According to r2SCAN+rVV10, Pd$_{4}$Ge$_{3}$Te$_{5}$ [R3] has a mass density of 8.16 g/cm³, a cohesive energy per atom of 3.84 eV/atom and a density of states at the Fermi level of 0.439 per eV per atom.